Ti5Te (Cmmm) | DFT-r2SCAN | states at the Fermi level per eV per atom of its element (Ti 3d): 0.80 | states at the Fermi level per eV per atom of its element (Te 5s): 0.017 | states at the Fermi level per eV per atom of its element (Te 5p): 0.060
Ag$_{6}$MgSb (P4/mmm) | DFT-r2SCAN | states at the Fermi level per eV per atom of its element (Ag 4d): 0.047 | states at the Fermi level per eV per atom of its element (Sb 5s): 0.075 | states at the Fermi level per eV per atom of its element (Sb 5p): 0.60
PtSe$_{4}$Sn$_{5}$ (I4/mmm) | r2SCAN+rVV10 | states at the Fermi level per eV per atom of its element (Pt 5d): 0.21 | states at the Fermi level per eV per atom of its element (Sn 5s): 0.10 | states at the Fermi level per eV per atom of its element (Sn 5p): 0.18 | states at the Fermi level per eV per atom of its element (Se 4p): 0.16
Sn4AsTeSe2 (P2/m) | r2SCAN+rVV10 | states at the Fermi level per eV per atom of its element (Sn 5s): 0.15 | states at the Fermi level per eV per atom of its element (Sn 5p): 0.17 | states at the Fermi level per eV per atom of its element (As 4s): 0.021 | states at the Fermi level per eV per atom of its element (As 4p): 0.43 | states at the Fermi level per eV per atom of its element (Te 5s): 0.013 | states at the Fermi level per eV per atom of its element (Te 5p): 0.21
Pd12ZnBi3 (P4/mmm) | DFT-r2SCAN | states at the Fermi level per eV per atom of its element (Pd 4d): 0.19 | states at the Fermi level per eV per atom of its element (Zn 3d): 0.003 | states at the Fermi level per eV per atom of its element (Bi 6s): 0.025 | states at the Fermi level per eV per atom of its element (Bi 6p): 0.36
In$_{3}$Mg$_{2}$Sn (Fmmm) | DFT-r2SCAN | states at the Fermi level per eV per atom of its element (In 5s): 0.12 | states at the Fermi level per eV per atom of its element (In 5p): 0.32 | states at the Fermi level per eV per atom of its element (Sn 5s): 0.084 | states at the Fermi level per eV per atom of its element (Sn 5p): 0.37
As$_{4}$Ga$_{3}$Zn (I$\bar{4}$2m) | DFT-r2SCAN | states at the Fermi level per eV per atom of its element (Zn 3d): 0.038 | states at the Fermi level per eV per atom of its element (Ga 4s): 0.006 | states at the Fermi level per eV per atom of its element (Ga 4p): 0.090 | states at the Fermi level per eV per atom of its element (As 4s): 0.007 | states at the Fermi level per eV per atom of its element (As 4p): 0.48
Br$_{12}$Ca$_{3}$Cs$_{4}$Li (Im$\bar{3}$m) | r2SCAN+rVV10 | states at the Fermi level per eV per atom of its element (Ca 3d): 0.022 | states at the Fermi level per eV per atom of its element (Br 4p): 1.08